Relaxed structures from a DFT study of Y on Zr's site next to Y on Zr's site in HfZrO4 (Pc)

They can include metastable forms and reference structures, such as a clean host or a free molecule. Learned potentials proposed many of the starting structures, and made any amorphous part.

A periodic cell (Hf24O96Y2Zr22), relaxed in HSE06:
144
Lattice="-5.2703 -10.0914 5.0721 -5.2277 5.0457 -10.1443 5.2845 -5.0457 -10.1443" pbc="T T T"
Zr -0.099 -1.182 -17.752
O -1.343 -4.849 -16.53
O -1.351 0.211 -16.417
O -0.673 -2.161 -15.898
Hf -2.382 -6.211 -15.247
Hf 0.215 -3.873 -15.218
Hf -2.426 -1.206 -15.187
O -3.818 -5.203 -14.008
O -1.237 -4.734 -14.013
O -3.781 -0.158 -13.936
O -1.183 0.104 -13.86
O -1.887 -7.157 -13.575
O -4.552 -7.863 -13.523
O -4.495 -2.846 -13.451
O 0.729 -2.881 -13.38
O -1.91 -2.147 -13.348
Zr -5.295 -6.17 -12.819
Y -2.703 -8.893 -12.702
Y -0.099 -6.246 -12.674
Zr -2.727 -3.864 -12.704
Zr 2.516 -3.869 -12.665
Zr -0.114 -1.25 -12.574
Zr -2.751 1.176 -12.648
O -3.968 -5.163 -11.461
O -1.314 -9.998 -11.371
O 3.889 -4.862 -11.388
O -1.35 -4.783 -11.356
O -4.023 -0.185 -11.403
O -1.399 0.18 -11.363
O -3.997 -10.303 -11.333
O 1.325 -5.168 -11.335
O -5.156 -7.327 -10.92
O -3.323 -2.84 -10.853
O 1.923 -2.797 -10.87
O -5.976 -2.25 -10.921
O -3.347 2.197 -10.891
O -3.737 -7.645 -10.834
O -1.014 -7.403 -10.85
O -0.682 -2.168 -10.793
Hf 0.171 -8.951 -10.156
Hf -5.047 -3.877 -10.152
Hf -2.398 -11.301 -10.145
Hf 2.808 -6.212 -10.137
Hf -2.381 -6.077 -10.103
Hf 0.242 -3.858 -10.122
Hf -2.444 -1.177 -10.119
Hf -5.07 1.171 -10.144
Hf -5.083 -9.178 -9.984
O -1.196 -9.902 -8.85
O -3.842 -5.23 -8.879
O -6.454 -4.871 -8.892
O 4.044 -4.851 -8.854
O -1.182 -4.845 -8.862
O -3.815 -0.174 -8.883
O -6.452 0.177 -8.91
O -1.179 0.178 -8.855
O -3.785 -10.32 -8.826
O 1.432 -5.233 -8.844
O -7.095 -7.29 -8.465
O -1.891 -12.289 -8.352
O 0.7 -7.904 -8.363
O -4.533 -2.867 -8.368
O -7.16 -2.167 -8.369
O -4.544 -7.985 -8.274
O -1.942 -7.176 -8.297
O 3.347 -7.218 -8.331
O 0.746 -2.87 -8.305
O -1.909 -2.171 -8.304
O -4.56 2.154 -8.32
Zr -0.145 -11.276 -7.595
Zr -2.757 -8.883 -7.561
Zr 2.483 -8.916 -7.633
Zr -5.4 -6.25 -7.611
Zr -0.129 -6.224 -7.586
Zr -2.778 -3.85 -7.584
Zr 2.509 -3.857 -7.601
Zr -8.016 -3.82 -7.582
Zr -5.391 -1.173 -7.625
Zr -0.141 -1.179 -7.597
Zr -2.77 1.177 -7.594
O 1.226 -10.244 -6.373
O -6.666 -4.898 -6.365
O -4.023 -10.259 -6.293
O -1.396 -9.902 -6.315
O -9.277 -5.23 -6.347
O -4.021 -5.243 -6.346
O 1.25 -5.21 -6.312
O -1.381 -4.844 -6.332
O -4.025 -0.203 -6.339
O -1.406 0.171 -6.318
O -5.963 -2.221 -5.877
O -0.726 -12.273 -5.803
O -3.329 -7.903 -5.757
O 1.924 -7.89 -5.825
O -5.985 -7.268 -5.834
O -0.696 -7.222 -5.805
O -3.316 -2.862 -5.814
O -8.613 -2.839 -5.846
O 2.055 -2.833 -5.787
O -0.659 -2.183 -5.777
O -3.333 2.186 -5.806
Hf 0.184 -13.97 -5.076
Hf 0.192 -8.9 -5.102
Hf -7.714 -6.22 -5.068
Hf -2.431 -6.217 -5.077
Hf -5.068 -3.886 -5.087
Hf 0.21 -3.865 -5.06
Hf -2.438 -1.178 -5.064
Hf -2.439 -11.25 -5.048
Hf -5.08 -8.915 -5.05
O -6.406 -4.949 -3.866
O -3.816 -10.286 -3.77
O -1.199 -9.856 -3.815
O -9.157 -5.306 -3.839
O -3.798 -5.302 -3.817
O -1.17 -4.862 -3.817
O -3.763 -0.123 -3.842
O -1.173 0.166 -3.785
O -7.178 -7.25 -3.281
O -1.914 -7.23 -3.265
O -4.504 -2.995 -3.34
O 0.748 -2.833 -3.286
O -1.917 -2.186 -3.264
O -1.887 -12.248 -3.222
O -4.537 -7.953 -3.239
Zr -2.803 -3.882 -2.559
Zr -2.769 -8.916 -2.513
Zr -5.396 -6.243 -2.549
Zr -0.151 -6.237 -2.541
Zr -0.171 -1.192 -2.504
O -1.393 -10.114 -1.256
O -4.013 -5.254 -1.274
O -1.407 -4.874 -1.267
O -4.063 -10.27 -1.234
O -3.463 -2.801 -0.775
O -3.326 -7.945 -0.707
O -5.975 -7.281 -0.742
O -0.765 -2.208 -0.723
Hf -5.11 -8.91 0.014
Hf -2.462 -6.225 -0.02
Hf -2.578 -11.183 0.081
O -3.849 -5.225 1.237
O -3.852 -10.25 1.297
O -4.564 -7.898 1.793

A periodic cell (Hf24O96Y2Zr22, charge -2), relaxed in HSE06:
144
Lattice="-5.2703 -10.0914 5.0721 -5.2277 5.0457 -10.1443 5.2845 -5.0457 -10.1443" pbc="T T T"
Zr -0.121 -1.188 -17.738
O -1.358 -4.877 -16.503
O -1.371 0.191 -16.46
O -0.697 -2.188 -15.947
Hf -2.415 -6.213 -15.211
Hf 0.215 -3.882 -15.205
Hf -2.416 -1.176 -15.2
O -1.265 -4.775 -13.996
O -3.829 -5.251 -13.943
O -3.803 -0.181 -13.943
O -1.169 0.194 -13.946
O -1.956 -7.265 -13.466
O 0.669 -2.809 -13.462
O -4.564 -7.931 -13.401
O -4.528 -2.881 -13.4
O -1.942 -2.128 -13.365
Zr -2.764 -8.903 -12.688
Zr -5.379 -6.231 -12.668
Y -0.086 -6.231 -12.656
Zr -2.743 -3.874 -12.68
Zr -0.131 -1.181 -12.674
Zr -2.753 1.181 -12.678
Y 2.547 -3.826 -12.64
O -4.025 -10.265 -11.413
O -1.372 -9.9 -11.426
O -4.013 -5.224 -11.402
O -1.412 -4.817 -11.353
O -4.005 -0.187 -11.413
O -1.384 0.206 -11.396
O 1.302 -5.203 -11.282
O 3.98 -4.916 -11.349
O -3.334 -7.889 -10.874
O -3.334 -2.845 -10.853
O -5.947 -2.189 -10.863
O -0.699 -2.174 -10.856
O -3.317 2.182 -10.866
O -5.945 -7.223 -10.846
O -0.737 -7.253 -10.713
O 1.883 -2.789 -10.717
Hf -2.417 -11.25 -10.156
Hf -2.425 -1.176 -10.15
Hf -5.052 -8.914 -10.143
Hf 0.212 -8.907 -10.14
Hf -2.422 -6.214 -10.121
Hf 2.827 -6.204 -10.138
Hf -5.048 -3.867 -10.142
Hf 0.207 -3.867 -10.111
Hf -5.057 1.165 -10.149
O -3.806 -10.242 -8.894
O -1.181 -9.822 -8.883
O -3.813 -5.215 -8.872
O -6.425 -4.865 -8.88
O 4.065 -4.858 -8.851
O -3.811 -0.183 -8.893
O -6.439 0.18 -8.887
O -1.186 0.181 -8.877
O 1.448 -5.236 -8.815
O -1.183 -4.858 -8.844
O -1.853 -12.135 -8.401
O -4.538 -7.906 -8.333
O 0.726 -7.92 -8.308
O -7.165 -7.215 -8.321
O 3.343 -7.226 -8.327
O -4.538 -2.873 -8.329
O 0.692 -2.892 -8.255
O -7.163 -2.176 -8.343
O -1.917 -2.17 -8.337
O -4.544 2.177 -8.346
O -1.946 -7.173 -8.248
Zr -0.15 -11.253 -7.625
Zr -2.764 -8.905 -7.605
Zr 2.493 -8.909 -7.594
Zr -5.389 -6.219 -7.605
Zr -0.134 -6.227 -7.593
Zr -8.019 -3.857 -7.602
Zr -2.76 -3.862 -7.597
Zr 2.487 -3.858 -7.585
Zr -5.391 -1.179 -7.608
Zr -0.151 -1.183 -7.592
Zr -2.775 1.184 -7.61
O -4.021 -0.173 -6.375
O -4.021 -10.261 -6.339
O 1.24 -10.271 -6.325
O -1.38 -9.894 -6.332
O -9.239 -5.248 -6.336
O -4.007 -5.237 -6.337
O 1.235 -5.235 -6.304
O -6.641 -4.862 -6.344
O -1.386 -4.855 -6.318
O -1.4 0.194 -6.337
O -0.735 -12.3 -5.822
O -3.329 -7.918 -5.766
O 1.928 -7.91 -5.775
O -5.95 -7.23 -5.79
O -0.686 -7.23 -5.767
O -8.61 -2.855 -5.81
O -3.325 -2.854 -5.803
O 1.934 -2.865 -5.758
O -5.96 -2.192 -5.795
O -0.701 -2.19 -5.795
O -3.338 2.213 -5.819
Hf 0.187 -13.979 -5.08
Hf -2.438 -11.249 -5.052
Hf -5.074 -8.921 -5.066
Hf 0.191 -8.925 -5.063
Hf -7.691 -6.219 -5.078
Hf -2.432 -6.233 -5.077
Hf -5.055 -3.876 -5.068
Hf 0.184 -3.868 -5.067
Hf -2.446 -1.158 -5.056
O -3.833 -0.174 -3.892
O -3.835 -10.278 -3.799
O -1.2 -9.901 -3.795
O -3.816 -5.31 -3.817
O -9.084 -5.232 -3.816
O -6.455 -4.888 -3.827
O -1.196 -4.871 -3.803
O -1.117 0.117 -3.837
O -7.179 -7.226 -3.274
O -1.919 -7.231 -3.255
O -4.516 -3.013 -3.293
O 0.707 -2.88 -3.258
O -1.929 -2.178 -3.255
O -1.936 -12.244 -3.227
O -4.561 -7.94 -3.245
Zr -2.785 -8.912 -2.529
Zr -5.405 -6.227 -2.545
Zr -0.15 -6.235 -2.532
Zr -2.79 -3.88 -2.549
Zr -0.142 -1.191 -2.519
O -4.036 -10.284 -1.253
O -1.41 -9.902 -1.256
O -4.024 -5.247 -1.263
O -1.402 -4.88 -1.261
O -3.335 -7.911 -0.718
O -5.965 -7.233 -0.741
O -3.357 -2.847 -0.738
O -0.731 -2.228 -0.723
Hf -2.45 -11.261 0.01
Hf -5.08 -8.916 0.003
Hf -2.454 -6.22 -0.003
O -3.804 -10.263 1.272
O -3.834 -5.229 1.27
O -4.565 -7.914 1.804

A periodic cell (Hf24O96Y2Zr22), relaxed in DD-r2SCAN (20.5% exact exchange):
144
Lattice="-5.2573 -10.0683 5.0593 -5.2122 5.0342 -10.1186 5.2723 -5.0342 -10.1186" pbc="T T T"
Zr -0.094 -1.174 -17.706
O -1.327 -4.829 -16.487
O -1.338 0.215 -16.377
O -0.664 -2.148 -15.844
Hf -2.373 -6.19 -15.209
Hf 0.218 -3.863 -15.179
Hf -2.418 -1.198 -15.149
O -3.811 -5.193 -13.976
O -1.235 -4.713 -13.981
O -3.776 -0.162 -13.904
O -1.185 0.113 -13.83
O -4.549 -7.857 -13.473
O -1.896 -7.119 -13.528
O -4.488 -2.847 -13.407
O 0.724 -2.881 -13.336
O -1.91 -2.128 -13.303
Zr -5.279 -6.155 -12.783
Y -2.69 -8.864 -12.664
Zr -2.716 -3.854 -12.673
Y -0.094 -6.228 -12.642
Zr 2.514 -3.859 -12.633
Zr -2.74 1.175 -12.616
Zr -0.11 -1.241 -12.544
O -3.949 -5.152 -11.431
O 3.889 -4.845 -11.359
O -4.002 -0.186 -11.373
O -3.977 -10.275 -11.303
O -1.302 -9.974 -11.341
O 1.329 -5.155 -11.307
O -1.337 -4.767 -11.326
O -1.384 0.186 -11.335
O -5.158 -7.293 -10.871
O -5.955 -2.237 -10.88
O -3.735 -7.62 -10.794
O -1.017 -7.388 -10.819
O -3.309 -2.835 -10.81
O 1.924 -2.792 -10.828
O -0.674 -2.156 -10.753
O -3.333 2.191 -10.85
Hf -2.39 -11.271 -10.117
Hf 0.171 -8.93 -10.131
Hf 2.803 -6.192 -10.111
Hf -2.376 -6.057 -10.079
Hf -5.034 -3.868 -10.127
Hf 0.243 -3.848 -10.096
Hf -2.436 -1.169 -10.094
Hf -5.055 1.169 -10.118
Hf -5.07 -9.155 -9.961
O -3.837 -5.223 -8.86
O -6.442 -4.849 -8.869
O -3.811 -0.178 -8.863
O -6.441 0.186 -8.889
O -3.782 -10.302 -8.805
O -1.2 -9.869 -8.83
O 1.422 -5.225 -8.825
O -1.185 -4.824 -8.843
O 4.029 -4.832 -8.836
O -1.182 0.188 -8.836
O -7.08 -7.261 -8.432
O -1.891 -12.247 -8.319
O 0.692 -7.893 -8.334
O 3.332 -7.189 -8.299
O -1.942 -7.147 -8.27
O -4.528 -2.87 -8.334
O 0.736 -2.871 -8.272
O -1.911 -2.151 -8.273
O -7.148 -2.147 -8.336
O -4.553 2.142 -8.289
O -4.537 -7.974 -8.244
Zr -0.141 -11.247 -7.575
Zr 2.479 -8.894 -7.614
Zr -5.381 -6.233 -7.591
Zr -0.127 -6.206 -7.567
Zr -7.992 -3.811 -7.563
Zr -2.768 -3.839 -7.565
Zr 2.504 -3.847 -7.582
Zr -5.375 -1.166 -7.605
Zr -0.138 -1.172 -7.579
Zr -2.76 1.175 -7.576
Zr -2.746 -8.862 -7.542
O 1.233 -10.222 -6.355
O -4.003 -10.236 -6.277
O -1.381 -9.873 -6.298
O -9.242 -5.219 -6.329
O -3.999 -5.232 -6.33
O 1.256 -5.199 -6.296
O -6.638 -4.88 -6.347
O -1.367 -4.826 -6.315
O -4.003 -0.203 -6.323
O -1.392 0.178 -6.302
O -0.718 -12.238 -5.774
O 1.923 -7.873 -5.798
O -5.964 -7.245 -5.805
O -0.69 -7.2 -5.779
O -3.302 -2.857 -5.785
O -8.585 -2.834 -5.818
O 2.054 -2.829 -5.759
O -5.942 -2.208 -5.847
O -3.32 2.181 -5.78
O -3.315 -7.886 -5.731
O -0.652 -2.171 -5.749
Hf 0.187 -13.936 -5.061
Hf 0.192 -8.879 -5.088
Hf -7.692 -6.199 -5.054
Hf -2.423 -6.198 -5.065
Hf -5.054 -3.878 -5.074
Hf -2.43 -1.17 -5.053
Hf -2.431 -11.219 -5.035
Hf -5.064 -8.894 -5.037
Hf 0.21 -3.855 -5.048
O -6.394 -4.928 -3.858
O -3.812 -10.266 -3.764
O -1.201 -9.826 -3.806
O -9.136 -5.296 -3.83
O -3.793 -5.294 -3.811
O -1.173 -4.84 -3.81
O -3.757 -0.125 -3.836
O -1.174 0.174 -3.778
O -7.165 -7.221 -3.262
O -4.505 -2.999 -3.32
O 0.738 -2.836 -3.267
O -1.891 -12.207 -3.203
O -4.532 -7.942 -3.22
O -1.915 -7.2 -3.247
O -1.921 -2.167 -3.245
Zr -2.793 -3.872 -2.553
Zr -2.759 -8.894 -2.507
Zr -5.381 -6.225 -2.543
Zr -0.149 -6.218 -2.535
Zr -0.168 -1.185 -2.498
O -1.381 -10.078 -1.25
O -3.994 -5.242 -1.27
O -1.396 -4.856 -1.264
O -4.042 -10.247 -1.232
O -3.454 -2.792 -0.763
O -3.313 -7.928 -0.692
O -5.955 -7.259 -0.725
O -0.76 -2.198 -0.71
Hf -5.094 -8.891 0.014
Hf -2.456 -6.206 -0.019
Hf -2.567 -11.154 0.078
O -3.848 -5.218 1.231
O -3.846 -10.234 1.29
O -4.559 -7.891 1.8

A periodic cell (Hf24O96Y2Zr22, charge -2), relaxed in DD-r2SCAN (20.5% exact exchange):
144
Lattice="-5.2573 -10.0683 5.0593 -5.2122 5.0342 -10.1186 5.2723 -5.0342 -10.1186" pbc="T T T"
Zr -0.116 -1.182 -17.696
O -1.342 -4.86 -16.462
O -1.356 0.196 -16.422
O -0.688 -2.177 -15.896
Hf -2.406 -6.196 -15.174
Hf 0.218 -3.874 -15.168
Hf -2.407 -1.17 -15.165
O -1.265 -4.758 -13.965
O -3.824 -5.244 -13.913
O -3.799 -0.187 -13.914
O -1.172 0.202 -13.917
O -4.557 -7.924 -13.358
O -1.958 -7.235 -13.421
O -4.522 -2.884 -13.357
O 0.66 -2.814 -13.418
O -1.942 -2.111 -13.323
Zr -2.752 -8.884 -12.659
Zr -5.362 -6.214 -12.638
Y -0.082 -6.216 -12.626
Zr -2.732 -3.864 -12.649
Y 2.544 -3.816 -12.612
Zr -0.126 -1.175 -12.645
Zr -2.743 1.177 -12.649
O -4.003 -10.244 -11.386
O -1.357 -9.871 -11.398
O -3.993 -5.214 -11.374
O -3.984 -0.19 -11.387
O -1.369 0.21 -11.37
O 1.306 -5.193 -11.257
O 3.978 -4.901 -11.323
O -1.399 -4.801 -11.326
O -3.319 -7.875 -10.835
O -5.923 -7.201 -10.807
O -3.32 -2.841 -10.814
O -5.926 -2.179 -10.823
O -0.691 -2.164 -10.817
O -3.302 2.174 -10.827
O -0.727 -7.229 -10.672
O 1.886 -2.788 -10.676
Hf -2.41 -11.221 -10.132
Hf -5.038 -8.895 -10.119
Hf 0.213 -8.888 -10.117
Hf -2.415 -6.196 -10.098
Hf 2.821 -6.187 -10.115
Hf -5.035 -3.86 -10.119
Hf 0.207 -3.861 -10.089
Hf -2.417 -1.17 -10.127
Hf -5.043 1.161 -10.126
O -3.804 -10.225 -8.876
O -1.184 -9.792 -8.867
O -3.81 -5.209 -8.855
O -6.415 -4.845 -8.862
O -3.808 -0.19 -8.875
O -6.428 0.188 -8.869
O -1.19 0.189 -8.86
O 1.438 -5.23 -8.8
O -1.186 -4.839 -8.827
O 4.048 -4.838 -8.835
O -1.858 -12.092 -8.37
O -4.534 -7.899 -8.302
O 0.718 -7.913 -8.277
O -7.153 -7.186 -8.291
O 3.329 -7.197 -8.297
O -4.533 -2.877 -8.298
O -7.151 -2.159 -8.313
O -1.919 -2.153 -8.307
O -4.538 2.162 -8.316
O -1.948 -7.145 -8.218
O 0.682 -2.895 -8.225
Zr -0.146 -11.224 -7.608
Zr -2.755 -8.886 -7.588
Zr 2.49 -8.889 -7.577
Zr -5.373 -6.203 -7.589
Zr -0.132 -6.211 -7.577
Zr -2.75 -3.853 -7.58
Zr -7.996 -3.849 -7.585
Zr 2.482 -3.85 -7.571
Zr -5.375 -1.174 -7.591
Zr -0.148 -1.178 -7.577
Zr -2.766 1.181 -7.594
O -3.999 -0.177 -6.36
O -4 -10.242 -6.324
O 1.247 -10.25 -6.311
O -1.366 -9.866 -6.318
O -9.207 -5.238 -6.322
O -3.988 -5.228 -6.323
O 1.241 -5.225 -6.292
O -6.615 -4.847 -6.329
O -1.374 -4.84 -6.304
O -1.386 0.199 -6.324
O -0.729 -12.267 -5.797
O -5.93 -7.208 -5.763
O -8.582 -2.851 -5.783
O -3.312 -2.851 -5.775
O -5.94 -2.182 -5.769
O -0.694 -2.18 -5.77
O -3.325 2.205 -5.793
O -3.315 -7.904 -5.74
O 1.928 -7.894 -5.749
O -0.679 -7.208 -5.741
O 1.934 -2.861 -5.732
Hf 0.187 -13.947 -5.069
Hf -5.06 -8.901 -5.055
Hf 0.192 -8.905 -5.053
Hf -7.67 -6.202 -5.068
Hf -2.425 -6.216 -5.067
Hf -5.042 -3.869 -5.057
Hf 0.184 -3.861 -5.058
Hf -2.431 -11.22 -5.042
Hf -2.439 -1.151 -5.047
O -3.826 -0.178 -3.887
O -3.832 -10.261 -3.795
O -1.203 -9.87 -3.791
O -3.814 -5.304 -3.814
O -9.068 -5.227 -3.811
O -6.447 -4.868 -3.822
O -1.2 -4.852 -3.799
O -1.119 0.124 -3.833
O -7.168 -7.197 -3.256
O -4.516 -3.018 -3.274
O -1.938 -12.203 -3.209
O -4.557 -7.932 -3.227
O -1.922 -7.202 -3.238
O 0.697 -2.883 -3.242
O -1.933 -2.162 -3.239
Zr -2.776 -8.892 -2.525
Zr -5.39 -6.21 -2.541
Zr -0.148 -6.218 -2.529
Zr -2.78 -3.872 -2.545
Zr -0.14 -1.185 -2.516
O -4.017 -10.264 -1.252
O -1.398 -9.874 -1.255
O -4.005 -5.238 -1.262
O -1.39 -4.864 -1.26
O -3.322 -7.897 -0.705
O -5.946 -7.211 -0.726
O -3.344 -2.844 -0.725
O -0.725 -2.218 -0.71
Hf -2.445 -11.232 0.007
Hf -5.067 -8.897 0
Hf -2.448 -6.203 -0.006
O -3.802 -10.246 1.264
O -3.832 -5.223 1.261
O -4.563 -7.906 1.808

A periodic cell (Hf24O96Y2Zr22), relaxed in r2SCAN:
144
Lattice="-5.2808 -10.1022 5.078 -5.2348 5.0511 -10.1561 5.2962 -5.0511 -10.1561" pbc="T T T"
Zr -0.093 -1.179 -17.775
O -1.335 -4.845 -16.545
O -1.344 0.216 -16.435
O -0.666 -2.159 -15.901
Hf -2.381 -6.213 -15.267
Hf 0.221 -3.877 -15.239
Hf -2.426 -1.202 -15.208
O -3.823 -5.213 -14.03
O -1.234 -4.727 -14.032
O -3.788 -0.166 -13.955
O -1.185 0.116 -13.879
O -1.907 -7.14 -13.576
O -4.571 -7.888 -13.524
O -4.511 -2.859 -13.456
O 0.723 -2.894 -13.386
O -1.922 -2.133 -13.353
Zr -5.299 -6.177 -12.832
Y -2.702 -8.897 -12.716
Y -0.095 -6.248 -12.691
Zr -2.727 -3.868 -12.724
Zr 2.527 -3.872 -12.683
Zr -2.751 1.178 -12.664
Zr -0.109 -1.246 -12.591
O -3.966 -5.169 -11.471
O -1.31 -10.004 -11.381
O 3.903 -4.86 -11.398
O -1.342 -4.78 -11.368
O -4.024 -0.188 -11.411
O -1.394 0.188 -11.373
O -3.995 -10.312 -11.346
O 1.332 -5.174 -11.346
O -1.02 -7.411 -10.854
O -5.188 -7.32 -10.909
O 1.933 -2.799 -10.866
O -5.981 -2.248 -10.919
O -3.347 2.201 -10.887
O -3.733 -7.651 -10.83
O -3.323 -2.842 -10.847
O -0.676 -2.165 -10.79
Hf -2.399 -11.309 -10.158
Hf 0.174 -8.961 -10.171
Hf 2.816 -6.213 -10.151
Hf -5.053 -3.881 -10.167
Hf -5.076 1.172 -10.159
Hf -2.382 -6.073 -10.118
Hf 0.248 -3.86 -10.136
Hf -2.445 -1.173 -10.133
Hf -5.088 -9.189 -10
O -1.2 -9.899 -8.863
O -3.85 -5.243 -8.892
O 1.434 -5.245 -8.857
O -6.465 -4.862 -8.903
O -1.185 -4.837 -8.876
O 4.052 -4.846 -8.869
O -3.823 -0.181 -8.896
O -6.465 0.189 -8.923
O -1.181 0.192 -8.868
O -3.793 -10.338 -8.839
O -7.119 -7.281 -8.46
O -1.904 -12.285 -8.351
O 0.692 -7.921 -8.365
O -4.552 -2.881 -8.366
O -7.184 -2.151 -8.367
O -4.562 -8.003 -8.272
O -1.953 -7.168 -8.299
O 3.343 -7.211 -8.33
O 0.737 -2.883 -8.303
O -1.923 -2.156 -8.303
O -4.578 2.146 -8.321
Zr -0.141 -11.285 -7.607
Zr -2.757 -8.889 -7.573
Zr 2.491 -8.925 -7.645
Zr -5.404 -6.253 -7.622
Zr -0.125 -6.227 -7.597
Zr -2.78 -3.852 -7.596
Zr 2.518 -3.858 -7.612
Zr -8.026 -3.823 -7.594
Zr -5.397 -1.17 -7.637
Zr -0.137 -1.175 -7.609
Zr -2.771 1.18 -7.606
O 1.235 -10.257 -6.377
O -9.287 -5.237 -6.351
O -6.671 -4.896 -6.368
O -4.023 -10.271 -6.297
O -1.391 -9.905 -6.318
O -4.02 -5.25 -6.35
O 1.26 -5.217 -6.315
O -1.376 -4.841 -6.336
O -4.024 -0.206 -6.344
O -1.402 0.179 -6.322
O -5.968 -2.218 -5.867
O -0.72 -12.282 -5.795
O 1.933 -7.898 -5.816
O -5.99 -7.271 -5.822
O -0.692 -7.226 -5.797
O -3.317 -2.865 -5.804
O -8.623 -2.842 -5.837
O 2.064 -2.835 -5.778
O -0.655 -2.181 -5.768
O -3.334 2.19 -5.798
O -3.329 -7.91 -5.749
Hf 0.188 -13.983 -5.083
Hf -2.44 -11.256 -5.056
Hf -5.085 -8.923 -5.058
Hf 0.194 -8.91 -5.11
Hf -7.725 -6.22 -5.076
Hf -2.432 -6.218 -5.087
Hf -5.075 -3.89 -5.095
Hf 0.212 -3.868 -5.069
Hf -2.44 -1.174 -5.074
O -6.42 -4.942 -3.874
O -3.823 -10.303 -3.777
O -1.201 -9.856 -3.819
O -9.172 -5.317 -3.845
O -3.806 -5.315 -3.825
O -1.174 -4.854 -3.825
O -3.771 -0.129 -3.85
O -1.175 0.177 -3.792
O -7.202 -7.242 -3.273
O -1.927 -7.222 -3.26
O -4.532 -3.012 -3.331
O 0.735 -2.85 -3.277
O -1.936 -2.172 -3.257
O -1.901 -12.247 -3.218
O -4.555 -7.971 -3.233
Zr -5.404 -6.245 -2.556
Zr -2.806 -3.885 -2.566
Zr -2.77 -8.923 -2.517
Zr -0.148 -6.239 -2.548
Zr -0.169 -1.19 -2.509
O -1.388 -10.114 -1.253
O -4.015 -5.262 -1.272
O -1.406 -4.871 -1.266
O -4.064 -10.282 -1.233
O -3.471 -2.8 -0.763
O -3.328 -7.952 -0.692
O -5.981 -7.285 -0.727
O -0.765 -2.208 -0.71
Hf -5.116 -8.921 0.011
Hf -2.465 -6.226 -0.022
Hf -2.577 -11.19 0.078
O -3.861 -5.238 1.235
O -3.86 -10.27 1.296
O -4.584 -7.919 1.806
